Simulation summary

With r²SCAN, we obtain for Si solute at the Σ11 (332)/[1-10] symmetrical tilt grain boundary of bcc Mo (areal solute density 1/0.93 nm⁻²) (remark: not checked against measurements) an E(solute at its most stable site on either fracture surface) − E(solute on a substitutional site in bulk Mo) of -1.35 eV.
With r²SCAN, we obtain for Mg at the coincidence interface of Mo(001) with TiN(001) (one solute atom per 0.79 nm², matched at 8:9 surface cells, rotated by 45°, TiN strained by -0.7% and -0.7%) (remark: not checked against measurements; an idealized interface, with no sites tried inside the TiN) a ΔE_seg (free surface) for a solute moving from a bulk Mo substitutional site onto the Mo fracture surface, negative if bound of -2.16 eV.